{"formula": "MgScAlHfN4", "sg": "P2/m", "xc": "r²SCAN", "mean nearest-neighbour (NN) distance of scandium for a coordination number of 6 [Å]": 2.181, "mean nearest-neighbour (NN) distance of aluminum for a coordination number of 6 [Å]": 2.156}
{"formula": "Sr₂Sc₃InO₈", "sg": "Cm, no. 8", "xc": "r²SCAN", "mean nearest-neighbour (NN) distance of scandium for a coordination number of 6 [Å]": 2.154, "mean nearest-neighbour (NN) distance of indium for a coordination number of 6 [Å]": 2.210}